Computed values

Crystal; Space group; Case; Theory; Remark; Result
zinc-blende GaSb; F-43m; -; PET-OMAD-S (machine-learned potential); -; V/N 28.5 A^3/atom
trigonal KMgNiO6I; P312; +3.6% biaxial strain in the (0001) plane, other dimensions held; CHGNet 0.3.0+D3(BJ) (machine-learned potential); -; "strain energy 22.06 meV per atom; ⟨σ∥⟩ (tension positive) 6.161 GPa"
MgHfTiO5; Amm2; -; r2SCAN; doubtful; electron band mass 3.07 mₑ
tetragonal WSnO4; P4/mmm; +1.2% biaxial strain in the (110) plane; PET-OMAD-S (machine-learned potential); -; "strain energy 4.784 meV per atom; ⟨σ∥⟩ (tension positive) 5.834 GPa"
monoclinic SnGe2STe2; Cm; +1% uniaxial strain along [010]; HSE06@PBE; -; calculated band gap 0.86 eV
hexagonal InNbS4; P-6m2; +3% uniaxial strain along [11-20]; optB88-vdW; -; V/N 21.5 A^3/atom
tetragonal Fe13Mn3; P4/mmm; +1.5% biaxial strain in the (001) plane; MACE-MPA-0 (machine-learned potential); -; "strain energy 3.015 meV per atom; ⟨σ∥⟩ (tension positive) 2.799 GPa"
La2SSe2; -; sheet; HSEsol; -; CBM depth below vacuum 4.43 eV